Relaxed structures from a DFT study of the aqueous cleavage of the Mo-O bond of MoO2(OH)-OMoO2OH (a cluster model of MoO3) by NH2OH (by its O); 3 further explicit waters

They can include metastable forms and fragments. Learned potentials proposed many of the starting structures.

The reactants' complex (11 H, 2 Mo, 1 N and 11 O atoms, singlet), relaxed in B3LYP-D4 in a continuum of water:
25
pbc="F F F"
O 2.678 0.095 0.188
Mo 1.824 -0.166 1.694
O 2.957 -0.313 2.984
O 0.892 -1.64 1.579
O 0.651 1.284 2.02
Mo -0.493 2.411 1.017
O -1.263 3.55 2.053
O -1.697 1.422 0.215
O 0.446 3.252 -0.195
O -1.545 -2.781 -0.508
N -0.256 -2.351 -0.854
O 1.563 1.437 -1.715
O -1.996 -1.094 1.436
O -0.658 0.183 -1.984
H 0.182 -3.093 -1.413
H 2.054 0.877 -1.016
H -1.831 -2.146 0.229
H -0.314 -1.464 -1.411
H 0.312 -2.171 0.014
H 0.707 0.913 -1.937
H 1.219 2.244 -1.207
H -1.106 -1.182 1.828
H -1.988 -0.196 1.034
H -1.162 0.631 -1.255
H -1.178 0.297 -2.795

The products' complex (11 H, 2 Mo, 1 N and 11 O atoms, singlet), relaxed in B3LYP-D4 in a continuum of water:
25
pbc="F F F"
O 0.366 -2.76 1.106
Mo 1.618 -1.738 0.446
O 1.159 -1.238 -1.156
O 3.261 -2.674 0.317
O 1.77 -0.34 1.465
Mo -1.711 1.898 0.668
O -2.842 3.109 1.121
O -1.926 1.49 -1.005
O -1.977 0.469 1.635
O 0.06 2.665 0.991
N 1.285 2.185 0.532
O 0.825 1.396 -2.045
O -2.058 -1.925 0.668
O -1.599 -1.194 -1.701
H 3.736 -2.915 1.132
H -1.17 -2.339 0.919
H 1.233 2.001 -0.515
H 1.529 1.272 1.003
H 1.998 2.896 0.741
H 0.983 0.446 -1.847
H -0.145 1.487 -1.989
H -1.942 -1.682 -0.348
H -2.067 -1.017 1.126
H -1.767 -0.23 -1.596
H -0.618 -1.264 -1.669

An intermediate (11 H, 2 Mo, 1 N and 11 O atoms, singlet), relaxed in B3LYP-D4 in a continuum of water:
25
pbc="F F F"
O 2.648 1.686 1.034
Mo 1.324 2.652 0.433
O 1.514 2.89 -1.285
O 1.333 4.19 1.224
O -0.311 1.774 0.78
Mo -1.619 0.48 0.34
O -2.044 0.952 -1.24
O -2.923 0.95 1.33
O -0.647 -0.522 2.211
O -2.381 -1.422 0.225
N -1.951 -2.322 -0.736
O 1.167 0.548 -2.676
O 1.902 -0.894 1.409
O 0.12 -0.687 -0.597
H 2.341 -0.011 1.34
H -2.515 -2.235 -1.597
H 2.584 -1.541 1.64
H -0.95 -2.125 -0.963
H -2.049 -3.282 -0.372
H -1.063 -1.368 2.442
H 0.505 0.688 -3.371
H 0.317 -0.719 2.094
H 1.319 1.439 -2.28
H 0.511 -0.24 -1.409
H 0.868 -0.879 0.025

An intermediate (11 H, 2 Mo, 1 N and 11 O atoms, singlet), relaxed in B3LYP-D4 in a continuum of water:
25
pbc="F F F"
O -2.688 -0.665 -1.16
Mo -2.267 0.781 -0.284
O -3.471 1.093 0.91
O -2.141 2.13 -1.375
O -0.529 0.596 0.538
Mo 1.554 1.381 -0.136
O 1.741 1.877 1.487
O 3.069 1.684 -0.852
O 0.565 2.824 -0.876
O 2.038 -0.573 0.126
N 1.266 -1.594 0.66
O 0.732 0.387 -2.067
O -0.356 -2.038 -1.549
O -0.128 -0.431 2.92
H 0.031 0.897 -2.504
H -0.394 2.753 -1.084
H -0.509 0.314 1.499
H 0.54 -1.891 -0.04
H 0.82 -1.317 1.56
H 1.891 -2.393 0.839
H 0.378 -0.536 -1.986
H -0.357 -2.821 -2.121
H -1.29 -1.727 -1.48
H 0.35 0.122 3.559
H -0.846 -0.854 3.416

The products' complex (11 H, 2 Mo, 1 N and 11 O atoms, singlet), relaxed in B3LYP-D4 in a continuum of water:
25
pbc="F F F"
O -2.812 0.412 -0.723
Mo -2.482 1.707 0.392
O -3.929 2.589 0.734
O -1.301 2.795 -0.333
O -1.81 1.005 2.004
Mo 1.902 0.876 -1.085
O 2.25 1.811 0.305
O 3.25 1.007 -2.111
O 0.507 1.812 -1.858
O 1.996 -0.766 0.078
N 2.088 -0.682 1.46
O 1.06 -0.89 -2.218
O -1.079 -1.679 -0.861
O -0.533 -1.348 1.808
H 0.803 -0.664 -3.127
H -0.218 2.223 -1.262
H -1.325 0.131 1.977
H 2.824 -1.323 1.791
H 1.15 -0.963 1.853
H 2.323 0.284 1.757
H 0.235 -1.248 -1.771
H -1.544 -2.473 -1.168
H -1.744 -0.945 -0.898
H -0.744 -1.616 0.878
H -0.866 -2.056 2.381

The products' complex (11 H, 2 Mo, 1 N and 11 O atoms, singlet), relaxed in B3LYP-D4 in a continuum of water:
25
pbc="F F F"
O -1.97 -1.733 -1.446
Mo -1.855 -2.4 0.161
O -3.076 -3.604 0.354
O -2.076 -1.132 1.332
O -0.102 -3.138 0.45
Mo 1.132 1.786 1.158
O 0.743 2.013 2.798
O 2.812 2.029 1.015
O 0.568 3.421 0.334
O 1.17 -0.234 1.389
N 1.779 -1.103 0.495
O 1.26 1.014 -1.068
O -1.229 0.806 -1.952
O -1.06 1.308 0.71
H 1.873 1.523 -1.622
H -0.374 3.649 0.408
H 0.118 -4.001 0.06
H 2.737 -1.323 0.808
H 1.816 -0.662 -0.447
H 1.2 -1.979 0.447
H 0.391 0.962 -1.554
H -1.65 1.196 -2.732
H -1.544 -0.132 -1.882
H -1.388 0.43 1.034
H -1.278 1.304 -0.252

The reactants' complex (11 H, 2 Mo, 1 N and 11 O atoms, singlet), relaxed in B3LYP-D4 in a continuum of water:
25
pbc="F F F"
O 1.122 3.077 1.447
Mo 0.186 1.911 0.592
O 0.447 2.094 -1.125
O -1.494 2.143 0.956
O 0.696 0.118 1.115
Mo 1.711 -1.245 0.321
O 0.771 -2.004 -0.891
O 2.141 -2.41 1.485
O 3.237 -0.536 -0.42
O -2.125 -1.83 1.429
N -1.514 -1.118 2.459
O 2.766 1.137 -2.311
O -2.768 -0.052 -0.311
O -0.895 -0.142 -2.318
H -2.504 0.788 0.12
H -0.668 -0.612 2.111
H -2.379 -1.133 0.715
H -2.164 -0.444 2.894
H -1.221 -1.794 3.178
H 3.107 0.086 -1.234
H 1.936 1.54 -1.959
H -2.146 -0.124 -1.081
H 2.51 0.713 -3.145
H -0.438 0.684 -2.058
H -0.314 -0.846 -1.968

The reactants' complex (11 H, 2 Mo, 1 N and 11 O atoms, singlet), relaxed in B3LYP-D4 in a continuum of water:
25
pbc="F F F"
O -1.57 1.784 0.848
Mo -0.885 0.859 2.186
O -0.844 1.835 3.613
O -1.854 -0.561 2.474
O 0.832 0.335 1.695
Mo 2.367 0.444 0.521
O 2.789 2.075 0.783
O 3.494 -0.453 1.429
O 3.128 0.168 -1.231
O -2.658 0.551 -1.201
N -1.638 -0.328 -1.584
O 1.335 -1.51 -0.205
O -1.219 -2.224 0.399
O 0.594 1.343 -0.94
H 0.429 -1.788 0.086
H 2.968 0.832 -1.92
H -0.057 1.846 -0.405
H -1.575 -1.145 -0.922
H -1.856 -0.662 -2.532
H -0.717 0.167 -1.59
H 1.369 -1.638 -1.165
H -1.506 -3.149 0.435
H -1.548 -1.781 1.218
H -2.303 1.032 -0.388
H 0.925 1.967 -1.606

The reactants' complex (11 H, 2 Mo, 1 N and 11 O atoms, singlet), relaxed in B3LYP-D4 in a continuum of water:
25
pbc="F F F"
O 1.471 -1.955 -3.263
Mo 0.887 -0.695 -2.232
O -0.54 0.032 -2.949
O 2.124 0.524 -2.044
O 0.455 -1.388 -0.555
Mo -0.829 -1.56 0.868
O -2.022 -0.436 0.367
O -1.465 -3.089 0.469
O -1.172 -1.512 2.763
O -1.742 2.151 -2.042
N -1.488 2.125 -0.667
O 0.582 0.159 1.631
O 1.041 -2.741 1.771
O 1.221 2.17 -0.087
H 0.844 0.902 1.029
H -0.753 -2.203 3.301
H 1.765 2.929 0.172
H -1.785 1.214 -0.244
H -0.465 2.272 -0.462
H -2.033 2.885 -0.241
H 0.27 0.566 2.453
H 1.501 -3.267 1.096
H 1.714 -2.133 2.12
H 1.688 1.711 -0.829
H -1.268 1.34 -2.423

An intermediate (11 H, 2 Mo, 1 N and 11 O atoms, singlet), relaxed in B3LYP-D4 in a continuum of water:
25
pbc="F F F"
O -2.945 0.355 1.394
Mo -2.303 1.308 0.08
O -2.104 0.303 -1.345
O -3.384 2.61 -0.268
O -0.6 1.963 0.512
Mo 1.305 1.943 0.281
O 1.778 2.161 1.903
O 1.606 3.439 -0.463
O 2.813 0.88 -0.323
O 0.917 -0.423 1.007
N 1.384 -1.437 0.171
O 0.564 1.073 -1.804
O -0.768 -2.101 -1.341
O -1.055 -1.346 2.302
H 1.118 0.403 -2.232
H 3.148 1.063 -1.217
H -1.252 -2.255 2.028
H 0.596 -1.771 -0.47
H 2.152 -1 -0.373
H 1.763 -2.216 0.728
H -0.356 0.731 -1.846
H -1.305 -2.796 -0.929
H -1.334 -1.291 -1.328
H 0.093 -0.792 1.522
H -1.832 -0.805 2.01

A reactant or product on its own (3 H, 1 Mo, 1 N and 4 O atoms, singlet), relaxed in B3LYP-D4 in a continuum of water:
9
pbc="F F F"
N -0.925 1.08 0.599
O -0.365 -0.174 0.772
Mo 0.867 -1.078 -0.501
O 0.143 -1.18 -2.067
O 1.16 -2.661 0.127
O 2.354 -0.205 -0.627
H -0.201 1.809 0.475
H -1.559 1.099 -0.22
H -1.475 1.31 1.443
